First-principles data

[DFT-r2SCAN] HZO in Pc, monoclinic, oxygen self-interstitial paired with an oxygen self-interstitial, polar orthorhombic phase, Hf and Zr in alternate (001) planes, charge +2, on the O site with 2 Hf at 2.04 to 2.13 Å and 1 Zr at 2.17 Å and the O site with 2 Zr at 2.04 to 2.16 Å and 1 Hf at 2.13 Å, atom: Hf with 8 O at 2.01 to 2.69 Å, 2.1 Å from the defect: net Bader charge on Hf in the ground state = 2.63 e, defect-induced change in the Bader charge on hafnium = -0.03 e
[DFT-r2SCAN] amorphous HfO2 between W(110) electrodes, Hf atom (bonded to 4 O at 2.00 to 2.04 Å and 1 W at 3.18 Å; 2.5 Å into the amorphous HfO2 from the electrode's outer plane) in a stack (remark: one small model of the interface; the stack has a lower, rebuilt form): ground-state net Bader charge on the hafnium atom = 2.36 e, electron gain on the core-hole atom in bands within about 1 eV of the Fermi level = 0.57
[r2SCAN on r2SCAN+rVV10 geometries] a-HfO2 functionalized with OH at 6.7 groups/nm², surface Hf atom (bonded to 6 O, and to O of the adsorbate; 3.0 Å below the adsorbate-free surface's top heavy atom) beside the adsorbed product of the step O-H* + MoO2Cl2 → O-MoO2Cl* + HCl, θ = 0.84 nm⁻² (remark: one small patch, and a learned potential made the glass; the product may have lower forms): net Bader charge of the hafnium atom in the ground state = 2.68 e, Bader charge of Hf with the core hole (hole charge included) = 2.83 e
[DFT-r2SCAN] copper dialuminide in I4/mcm, tetragonal, hafnium diffusion by exchange with a vacancy, substitutional on the Al site, paired with V_Al: QTAIM charge of Hf in the ground-state configuration = 1.30 e, magnetic moment of the hafnium atom in the minimum-energy configuration = 0.0 Bohr magnetons, ground-state relaxation volume = -7.6 Å3, minimum Hf-Al distance in the ground state = 2.86 Å, minimum Hf-Cu distance in the ground state = 3.16 Å